We ran r²SCAN+rVV10 on ZnCN$_2$ (R$\bar{3}$m, No. 166) and found that its bulk elastic modulus is 129 GPa.